Calculated properties

At the r²SCAN ΔSCF on r²SCAN+rVV10 geometries level, a C atom (bonded to 3 H and C) of intact adsorbed EtSH on Cu(100) (clean surface) (coverage 0.99 × 10¹⁴ cm⁻²) (remark: not checked against measurements) shows an initial-state part of the C 1s shift (relative to C bonded to 3 H and C in gaseous EtSH, after adding the adsorbate-free surface's work function) of 1.19 eV.
At the r²SCAN ΔSCF on r²SCAN+rVV10 geometries level, a C atom (in C9H24HfN3; bonded to 2 H, N and C; one of 3 alike) of the adsorbed product of the step O-H* + Hf(NEtMe)4 → O-Hf(NEtMe)3* + HNEtMe on hydroxylated α-Al₂O₃(0001) surface with 15.3 bridging OH groups per nm² (coverage 0.73 × 10¹⁴ cm⁻²) (remark: not checked against measurements; the product may have lower forms) shows a C 1s ΔBE (initial state) relative to C bonded to N, C and 2 H in gaseous tetrakis(ethylmethylamino)hafnium of -0.67 eV.
At the r²SCAN ΔSCF on r²SCAN+rVV10 geometries level, a C atom (in C6H14N; bonded to H, N and 2 C; one of 2 alike) of the adsorbed product of the step SiH3(NiPr2) → SiH3* + NiPr2* on clean TiN(100) (coverage 0.86 × 10¹⁴ cm⁻²) (remark: not checked against measurements; the product may have lower forms) shows an initial-state part of the C 1s shift (relative to C bonded to H, N and 2 C in gaseous SiH3(NiPr2), after adding the adsorbate-free surface's work function) of -0.48 eV.
According to r²SCAN ΔSCF on r²SCAN+rVV10 geometries, a C atom (in C12H30N4W; bonded to N and 3 C; one of 2 alike) of reacted W(NtBu)2(NMe2)2 (split into C10H24N3W (on N and Ta) and C2H6N (on Ta)) on clean c-TaN(100) with a distorted structure (coverage 0.65 × 10¹⁴ cm⁻²) (remark: not checked against measurements; the thin slab distorts; the surface is metastable, as it has a lower form; the slab is probably too thin, so it may be 0.4 eV off; other products may be lower) has an initial-state part of the C 1s shift (relative to C bonded to N and 3 C in gaseous W(NtBu)2(NMe2)2, after adding the adsorbate-free surface's work function) of 0.67 eV.
According to r²SCAN ΔSCF on r²SCAN+rVV10 geometries, a C atom (bonded to F and 2 C; one of 2 alike) of intact adsorbed hexafluorobutadiene on bare Si0.5Ge0.5(100), with buckled dimers (p(2×2)) (coverage 0.82 per nm²) (remark: not checked against measurements; one random arrangement of the alloy) has an initial-state part of the C 1s shift (relative to C bonded to 2 C and F in gaseous C4F6) of -0.13 eV.
At the r²SCAN ΔSCF on r²SCAN+rVV10 geometries level, a C atom (in a molecule with no bond to the surface; bonded to 3 H and Si; C-Si 1.86 Å; one of 2 alike) of intact adsorbed SiMe3(OEt) on (2×2)-O/Ru(0001) (0.25 ML, hcp hollow) (coverage 0.99 × 10¹⁴ cm⁻²) (remark: not checked against measurements) shows an initial-state part of the C 1s shift (relative to C bonded to 3 H and Si in gaseous SiMe3(OEt), after adding the adsorbate-free surface's work function) of 1.14 eV.
According to r²SCAN ΔSCF on r²SCAN+rVV10 geometries, a C atom (in C6H6N; bonded to H and 2 C; one of 5 alike) of the adsorbed product of the step OH* + aniline → NHPh* + H2O on hydroxylated hexagonal La₂O₃(0001) surface at a coverage of 10.0 OH nm⁻² (coverage 0.83 × 10¹⁴ cm⁻²) (remark: not checked against measurements; one of several forms of this termination; the surface is metastable, as it has a lower form; the product may have lower forms) has an initial-state part of the C 1s shift (relative to C bonded to H and 2 C in gaseous aniline, C-C 1.39 to 1.40 Å) of -0.61 eV.
According to r²SCAN ΔSCF on r²SCAN+rVV10 geometries, a C atom (in C2F3O2; bonded to 2 O and C) of the adsorbed product of the step OH* + CF3COOH → O2CCF3* + H2O on hydroxylated β-Ga2O3(010), with 5.8 terminal OH and 5.8 bridging OH per nm² (coverage 0.73 per nm²) (remark: not checked against measurements; the product may have lower forms) has a C 1s BE shift due to initial-state effects (ref. C bound to 2 O and C in CF₃COOH vapour) of -0.48 eV.
According to r²SCAN ΔSCF on r²SCAN+rVV10 geometries, a C atom (in C2H6OSSb; bonded to 2 H, O and C) of the adsorbed product of the step O-Sb(OEt)2* + H2S → O-Sb(OEt)(SH)* + EtOH (earlier: Sb(OEt)3 binds at O-H and loses OEt as EtOH) on α-cristobalite SiO2(101) with 4.9 single silanols per nm² (coverage 0.61 per nm²) (remark: not checked against measurements; the product may have lower forms) has an initial-state part of the C 1s shift (relative to C bonded to 2 H, O and C in gaseous Sb(OEt)3) of 0.72 eV.